Simulation summary

| Compound | Symmetry | Case | Method | Remark | Result |
|---|---|---|---|---|---|
| Al<sub>2</sub>InScN<sub>4</sub> | No. 82 | Ge<sub>In</sub>, 1 out of 4 | DFT (r2SCAN) | - | substitution energy 1.72 eV |
| Ru<sub>2</sub>Ba<sub>3</sub>LiO<sub>9</sub> | No. 194 | neutral V<sub>O</sub> (6-fold site), 30 atoms per supercell | DFT (PBE) | not the ground state; doubtful | density of states within about 0.4 eV of the Fermi level 0.290 states/eV per atom; spin polarisation near the Fermi level 29.38 %; net spin moment of the cell 9.998 μB; largest spin moment on one atom 1.351 μB |
| (11-20) HgCdSeTe surface | No. 156 | 6.7 Å thick film | DFT (PBEsol) | - | ionization energy 5.49 eV |
| Al<sub>2</sub>GaAs<sub>3</sub> | - | (010)-oriented film, around 12 Å thick, {110} surface in the parent cubic setting | DFT (PBE) | - | lattice constant a 4.060 Å; lattice constant b 5.734 Å; mean distance to the nearest neighbour 2.468 Å; height between the outermost atoms 10.65 Å |